Calculations on Al1 As1 Na3 P1 in C2/m with PET-OMAD-S+D3(BJ) (machine-learned potential) (remark: doubtful: it relaxed to a cell whose proportions differ from the given one's by over 8%) yield a transverse wave speed cT in a polycrystalline solid of 2.492 km s⁻¹ and an elastic Debye temperature θD of 298.3 K. With DFT (PBEsol), we obtain for Heusler TiFe2Sn in Fm-3m (applied [001]–[110] shear of +1.8%) a lowest zone-centre optic mode frequency (negative when imaginary) of 233.3 cm⁻¹. Calculations on zinc-blende SnSi with RPA@r2SCAN yield an alloy formation energy referenced to the Fd-3m phases of silicon and tin of 142.6 meV per atom. With DFT (PBEsol), we obtain for O1 S3 Sr4 in C2/m an atomic volume of 24.0 Å^3/atom. With r2SCAN50+SOC, we obtain for M-type LuTaO4 (biaxially strained by -1.6% in the (001) plane) a calculated band-gap energy of 9.05 eV. Calculations on Cl3 P1 Sr3 in Pm-3m with PET-OMat-S (machine-learned potential) yield a bulk modulus K of 34 GPa. Calculations on Br6 P1 Rb1 in C2/m with DFT-LDA (remark: without LO-TO splitting) yield a highest optical phonon frequency at Γ of 360 cm⁻¹. With DFT (PBEsol), we obtain for WGa3 intermetallic in Pmm2 an atomic volume of 15.3 Å^3/atom. Calculations on Zr6N in P-31m with r2SCAN-L yield an atomic volume of 20.7 Å^3/atom. With HSE06 hybrid DFT, we obtain for Sn3SiO8 in Cmmm a calculated Eg (direct) of 3.164 eV. With r2SCAN meta-GGA, we obtain for LaYCu2O4 in P-3m1 (remark: doubtful) a direction-averaged hole mass mh (harmonic mean) of 2.967 m_e. Calculations on O4 Pd1 Se1 in C2/c (+1.2% [100] uniaxial strain) with mTASK yield a calculated band-gap energy of 2.12 eV. Calculations on NaCl-type BaTe (at 1 GPa) with B3PW91 yield a calculated Eg (direct) of 2.930 eV. With r2SCAN meta-GGA, we obtain for VW intermetallic in Fd-3m a density of 13.37 g cm⁻³, a mean nearest-neighbor separation of 2.665 angstrom, a lattice constant a of 6.156 angstrom and a minimum distance from W to any other atom of 2.665 angstrom. With DFT (PBEsol), we obtain for In1 S1 Se1 Y1 in R3m a direction-averaged hole mass mh (harmonic mean) of 0.266 m_e, a Voigt–Reuss–Hill shear modulus of 19.33 GPa, a VRH-averaged elastic modulus E of 49.64 GPa, a C11 of 68.85 GPa and a C12 of 22.27 GPa. With DFT (PBEsol), we obtain for Mo3Ru intermetallic in P2/m a density of states N(E) averaged over approximately EF ± 0.2 eV of 0.975 states/eV per atom and an average Fermi velocity of 4.306 10⁵ m/s. Calculations on Sc4As3S in Cmmm with PET-MAD-S 1.6 (machine-learned potential) (remark: without LO-TO splitting) yield a highest optical phonon frequency at Γ of 260 cm⁻¹. Calculations on Sr5CaAg4Hg2 intermetallic in C2/m (keeping the Sr5CaAg4Zn2 lattice) with PET-OMat-S (machine-learned potential) yield a lowest zone-centre optic mode frequency (negative when imaginary) of 24.66 cm⁻¹. With rev-vdW-DF2, we obtain for Pd2AuIn in P4/mmm a density of states N(E) averaged over approximately EF ± 0.2 eV of 0.179 states/eV per atom. Calculations on C1 Ge2 Si4 Sn1 in Cm with HISS yield an atomic volume of 18.9 Å^3/atom. Calculations on Ru2IrNi2Al5 in P4mm (-3% uniaxial strain along [100]) with r2SCAN-L yield a density of states N(E) averaged over approximately EF ± 0.2 eV of 0.434 states/eV per atom. With r2SCAN meta-GGA, we obtain for Pt3Pd intermetallic in I4/mmm (biaxially strained by +1.5% in the (001) plane) an atomic volume of 15.3 Å^3/atom. With HSE06 hybrid DFT, we obtain for Zr2TiAg intermetallic in P4/mmm (keeping the Zr2TiCu lattice) (remark: without LO-TO splitting) a highest optical phonon frequency at Γ of 284 cm⁻¹. With DFT-LDA, we obtain for vanadium platinum nitride (V3PtN) in Pm-3m (remark: without LO-TO splitting) a highest optical phonon frequency at Γ of 732 cm⁻¹. With DFT (PBEsol), we obtain for BeZn2STeSe in C2 a static dielectric constant ε0 of 10.1. Calculations on CoAuIn3 intermetallic in P3m1 (at 3 GPa) with r2SCAN meta-GGA yield an atomic volume of 19.0 Å^3/atom. Calculations on AuBO2 in C2/c with rVV10 yield a direction-averaged hole mass mh (harmonic mean) of 1.705 m_e. Calculations on As3 Ga4 In1 N1 Sb1 in Cm with r2SCAN meta-GGA yield a calculated band-gap energy of 0.00 eV. With PET-OMat-S (machine-learned potential), we obtain for TlCoCl3 in P63/mmc (-0.8% biaxial strain in the (10-10) plane) an atomic volume of 24.9 Å^3/atom. Calculations on Hg1 S3 Se1 Zn3 in Pmm2 with DFT (PBEsol) (remark: doubtful) yield an average electronic part of the relative permittivity of 7.415 and a static refractive index n(0) averaged over directions of 2.723. Calculations on Li2AuSi in F-43m (on the lattice of Li2AuGe) with DFT (PBEsol) yield a λ of 0.513 and an electronic mean free path ℓ at 300 K of 8.485 nm. Calculations on CaVZnF6 in P312 with HSE06 hybrid DFT (remark: without LO-TO splitting) yield a highest optical phonon frequency at Γ of 443 cm⁻¹.